Compound  Space group  Functional  Mean distance from the In site to its 4 nearest neighbours [Å]
intermetallic CaZnIn  No. 12  r2SCAN  2.851